DFT results

optB88-vdW//PBE0-D3(BJ) gives the gas-phase reaction SiF2I2 → SiF2 + I2 (remark: the same calculation in ωB97M-V missed its lab check on main-group barriers) an activation enthalpy at 298 K (one step) of 271.1 kJ/mol.

PW6B95-D3(BJ)//ωB97X-D3(BJ) gives gas-phase H2O activation by IrCl(CO)2 through oxidative addition to yield IrH(OH)Cl(CO)2 (remark: the same calculation in ωB97M-V missed its lab check on activation energies) an activation enthalpy at 298 K (from separated reactants, singlet path) of 37.4 kJ/mol.